DFT results

Calculations on rhombohedral NaScS₂ (space group R3m, no. 160) with DFT-PBEsol yield a lowest optical phonon at the zone centre (negative if imaginary) of 122.8 cm⁻¹, a mean electronic relative permittivity of 6.276, a mean lattice thermal conductivity at 300 K of 5.510 W/(m K), a lattice thermal conductivity across the c axis at 300 K of 6.989 W/(m K), a lattice thermal conductivity along the c axis at 300 K of 2.552 W/(m K) and a mean lattice thermal conductivity at 300 K with a single isotope of each element of 5.528 W/(m K).

Calculations on hexagonal ScCu₃ (space group P6₃/mmc, no. 194) with r²SCAN+rVV10 yield a volume of 14.0 Å³/atom.

With PET-MAD-S 1.6+D3(BJ) (machine-learned potential), we obtain for Ca3WO6 (space group C2/m) (-3% uniaxial strain along [100]) an energy relative to the unstrained cell of 7.205 meV/atom and a uniaxial stress, positive in tension of -5.937 GPa.

With DFT-r2SCAN, we obtain for trigonal Al₃AsSb₂ (space group P3m1, no. 156) (biaxially strained by -0.8% in the (0001) plane) a lowest optical phonon at the zone centre (negative if imaginary) of 50.21 cm⁻¹, a mean lattice thermal conductivity at 300 K of 39.90 W/(m K), a lattice thermal conductivity across the c axis at 300 K of 42.53 W/(m K), a lattice thermal conductivity along the c axis at 300 K of 34.65 W/(m K) and a mean lattice thermal conductivity at 300 K with a single isotope of each element of 40.87 W/(m K).

With DFT-r2SCAN, we obtain for orthorhombic BaMg₂O₃ (space group Immm, no. 71) (remark: without LO-TO splitting) a top optical phonon of 532 cm-1.

With WC, we obtain for trigonal BaCaAu₂Sb₂ (space group P3̄m1, no. 164) a computed band gap of 0.00 eV.

With DFT-r2SCAN, we obtain for tetragonal Hf₂WCu (space group P4/mmm, no. 123) (at the lattice parameters of Ti₂WCu) a computed band gap of 0.00 eV.

With EAM (force field), we obtain for tetragonal TiTa₂W₃ (space group P4/mmm, no. 123) (remark: without LO-TO splitting) a top optical phonon of 250 cm-1.

With DFT (LDA), we obtain for CaAgAl4 (space group F-43m) a volume of 18.6 Å³/atom.

Calculations on orthorhombic SrSn₄Se₅ (space group Immm, no. 71) with DFT-r2SCAN (remark: without LO-TO splitting) yield a top optical phonon of 179 cm-1.

Calculations on cubic IrPtGe (space group F4̄3m, no. 216) with DFT-PBEsol yield a bulk modulus of 232 GPa.

Calculations on tetragonal MgZn₃Se₄ (space group P4̄m2, no. 115) with DFT-r2SCAN yield a volume of 23.6 Å³/atom.

Calculations on orthorhombic Rb₃CuI₂ (space group Immm, no. 71) (biaxially strained by +1% in the (001) plane) with SG4 yield an energy relative to the unstrained cell of 0.412 meV/atom and a mean in-plane stress, positive in tension of 0.148 GPa.

With mBJ, we obtain for rutile SnO₂ (space group P4₂/mnm, no. 136) a computed band gap of 2.66 eV. Experimentally, SnO2 (P42/mnm) has a band gap of 3.59 eV (rutile, direct forbidden).

Calculations on chalcopyrite ZnGeP₂ (space group I4̄2d, no. 122) (applied [100]–[001] shear of +2.25%) with DFT (LDA) yield an energy relative to the unstrained cell of 2.111 meV/atom and a shear stress of 1.551 GPa.

Calculations on trigonal PtAl₅ (space group P3̄m1, no. 164) (at the lattice parameters of NiAl₅) with DFT-PBEsol yield a density of states within about 0.2 eV of the Fermi level of 0.374 states/eV per atom.

Calculations on In2O2ClBr (space group Pmm2) with HSE06+D3(BJ) yield a volume of 19.9 Å³/atom.

Calculations on Al2TeSe4 (space group I4/m) (-3% uniaxial strain along [110], other dimensions held) with PBEsol+D3(BJ) (remark: doubtful: the k-points may have missed a band edge, or a crossing of bands) yield a computed smallest direct gap of 1.793 eV.

With DFT-PBEsol, we obtain for monoclinic Na₂Li₂ZrO₄ (space group C2/m, no. 12) a static permittivity of 11.4.

Calculations on BaSrMgB2O6 (space group Cm) with DFT-r2SCAN yield a static permittivity of 11.2.

Calculations on HfTiMnNi (space group P4mm) (on the lattice of HfTiMnRh) with DFT-HSE06 (remark: without LO-TO splitting) yield a top optical phonon of 300 cm-1.

Calculations on LaOsSi3 (space group I4mm) with MACE-MPA-0 (machine-learned potential) (remark: without LO-TO splitting) yield a top optical phonon of 359 cm-1.

With DFT-PBEsol, we obtain for NaBi2TaO6 (space group R3) (-1.5% biaxial strain in the (10-10) plane) a static permittivity of 27.8.

With optB88-vdW, we obtain for PtSe2 (space group R-3m) (at 0.5 GPa) a computed smallest direct gap of 0.619 eV.